Task: estimate the GGA-PBEsol result for an AcCuSb2(1 0 7) slab (No. 139).
Answer: specific surface energy 0.83 J m-2

Q: What does r²SCAN+rVV10 give for a Ge28Sb3(10-10) slab (No. 160)?
A: The specific surface energy is 1.13 J m-2.

Task: estimate the r2SCAN meta-GGA result for a Na7Be8MnSiO4(AsO4)7(0 1 1) slab (No. 1).
Answer: specific surface energy 0.74 J m-2

Q: What does r²SCAN+rVV10 give for the (11-28) surface of WMoSe2S2 (P-6m2)?
A: The specific surface energy is 1.20 J m-2.

Task: estimate the r2SCAN meta-GGA result for the (0001) surface of Ba3ZnTa2O9 (P-3m1).
Answer: specific surface energy 1.00 J m-2

Task: estimate the r2SCAN meta-GGA result for the (010) surface of Ti2ZnN (Cmcm).
Answer: specific surface energy 1.75 J m-2

Q: What does r2SCAN meta-GGA give for a ReAlSi(1 0 1) slab (No. 107) (remark: may be polar)?
A: The specific surface energy is 2.74 J m-2.

Q: What does r²SCAN+rVV10 give for a LiCuI2(1 1 0) slab (No. 122)?
A: The specific surface energy is 0.24 J m-2.

Q: What does r²SCAN+rVV10 give for an Er3CoI3(1 0 0) slab (No. 11) (non-spin-polarized)?
A: The specific surface energy is 0.22 J m-2.

Task: estimate the r2SCAN meta-GGA result for the (101) surface of Ni2Al5Ge (P21/m) (no spin).
Answer: specific surface energy 1.16 J m-2

Q: What does r2SCAN meta-GGA give for a Zr2NiP2(10-12) slab (No. 194) (non-spin-polarized)?
A: The specific surface energy is 1.86 J m-2.

Q: What does r2SCAN meta-GGA give for the (10-13) surface of K2Br (P63/mmc)?
A: The specific surface energy is 0.15 J m-2.

Q: What does GGA-PBEsol give for a MgPt3In5Te(1 0 1) slab (No. 42)?
A: The specific surface energy is 0.82 J m-2.

Q: What does r²SCAN+rVV10 give for the (100) surface of Cs2C2O4 (P21/c)?
A: The specific surface energy is 0.32 J m-2.

Task: estimate the r2SCAN meta-GGA result for a Ba2Sc2O5(1 1 0) slab (No. 46).
Answer: specific surface energy 1.03 J m-2

Q: What does r2SCAN meta-GGA give for an Ir3BeGa2(1 1 0) slab (No. 99)?
A: The specific surface energy is 1.87 J m-2.